Crystal & Space group & Functional & Remark & Energy of mixing from Ba2UCoO6 and Pb2UCoO6 in the Fm-3m structure [meV/atom] \\
\hline
BaPbUCoO6 & F-43m & HSE06 & doubtful: it includes the strain energy of another functional's geometry & 0.654 \\